Simulation summary

intermediate in the aqueous cleavage of the Si-C bond of Si(OH)F2-CH2SiH3 (a cluster model of SiC or SiCO) by HF, 3 further explicit waters, etchant at 1 mol/L, associative path; at this point: adduct / B3LYP-D4/C-PCM / r(Si–C_leaving) 1.860 Å
third transition state in the aqueous cleavage of the Si-C bond of Si(OH)F2-CH2SiH3 (a cluster model of SiC or SiCO) by HF2⁻, 3 further explicit waters, etchant at 1 mol/L, associative path; at this point: Si-F forms / B3LYP-D4/C-PCM / r(Si–C_leaving) 1.870 Å / imag. freq. (abs. value) 116 cm-1 / internuclear distance of the nascent Si–F bond 2.538 Å / ∠(forming bond, bond to LG) 78 deg
intermediate in the aqueous cleavage of the Si-C bond of Si(OH)3-CH2SiH3 (a cluster model of SiC or SiCO) by HF, 1 further explicit water, etchant at 1 mol/L, dissociative path; at this point: with the bond broken and nothing in its place / B3LYP-D4/C-PCM / r(Si–C_leaving) 3.723 Å
transition state for the gas-phase ligand-exchange reaction Ir(CH2CHCH2)(CO)3 + Si2H6 → IrH(CO)3 + CH2CHCH2SiH2SiH3, step 2 of 2 on the singlet surface / ωB97X-D3(BJ) / r(Si–C) for the bond made in the reaction 2.12 Å / Mayer bond order of the Si–C bond formed in the reaction 0.75
first transition state in the aqueous cleavage of the Si-C bond of Si(OSiH3)(OH)2-CH3 (a cluster model of a low-k organosilicate) by water, 3 further explicit waters, in pure water, associative path; at this point: Si-O forms and 2 H transfers / B3LYP-D4/C-PCM / r(Si–C_leaving) 1.880 Å / imag. freq. (abs. value) 741 cm-1 / internuclear distance of the nascent Si–O bond 1.840 Å / ∠(forming bond, bond to LG) 94 deg
MoO2Br2···Si(CH3)(OSiH3)3 precursor complex en route to MoO(OSi(OSiH3)3)(CH3)Br2 in the gas phase, singlet; second reactant: a molecular model of a methyl; surface modeled: a low-k organosilicate / ωB97X-D3(BJ) / interatomic distance R(Si-C) for the bond cleaved during the reaction 1.84 Å / Mayer bond index of the Si-C bond that the reaction cleaves 1.26 / r(Mo–C) for the bond made in the reaction 4.05 Å / Mayer bond order of the Mo–C bond formed in the reaction 0.00 / r(Si–O) for the bond made in the reaction 3.03 Å / Mayer bond order of the Si–O bond formed in the reaction 0.00
gaseous SiMe3(NC4H8)⁺, doublet, cation of: trimethyl(pyrrolidino)silane / ωB97X-D3(BJ) / Si(center)–C(ligand) distance 1.850 Å / Si–N separation 1.854 Å / θ_min(C–Si–C) 114 deg / largest ∠C–Si–C 115 deg / minimum C-Si-N angle 102 deg / largest C–Si–N bond angle 105 deg
the transition state of the gas-phase ligand exchange Rh(CH2CHCH2)(CO)2 + SiH2Cl2 → RhCl(CO)2 + SiH2ClCH2CHCH2, singlet path, step 1 of 2 / ωB97X-D3(BJ) / r(Si–C) for the bond made in the reaction 3.39 Å / Mayer bond order of the Si–C bond formed in the reaction 0.00
second transition state in the aqueous cleavage of the Si-C bond of Si(CH2SiH3)F2-CH2SiH3 (a cluster model of SiC or SiCO) by acid hydrolysis with H3O⁺, 3 further explicit waters, etchant at 1 mol/L, direct path with no adduct; at this point: Si-O forms, Si-C breaks and H transfer / B3LYP-D4/C-PCM / r(Si–C_leaving) 1.920 Å / imag. freq. (abs. value) 39 cm-1 / internuclear distance of the nascent Si–O bond 3.158 Å / ∠(forming bond, bond to LG) 78 deg
aqueous Si(CH2SiH3)F2-CH2SiH3, before any attack on the bond shown by the dash / B3LYP-D4/C-PCM / r(Si–C_leaving) 1.836 Å
second transition state in the aqueous cleavage of the Si-C bond of Si(OH)3-CH3 (a cluster model of a low-k organosilicate) by HF, 3 further explicit waters, etchant at 1 mol/L, associative path; at this point: Si-C breaks and 2 H transfers / B3LYP-D4/C-PCM / r(Si–C_leaving) 2.164 Å / imag. freq. (abs. value) 1335 cm-1
second transition state in the aqueous cleavage of the Si-C bond of Si(CH3)2(OH)-CH3 (a cluster model of a low-k organosilicate) by HF, 3 further explicit waters, etchant at 1 mol/L, dissociative path; at this point: Si-F forms / B3LYP-D4/C-PCM / r(Si–C_leaving) 3.281 Å / imag. freq. (abs. value) 77 cm-1 / internuclear distance of the nascent Si–F bond 3.188 Å / ∠(forming bond, bond to LG) 64 deg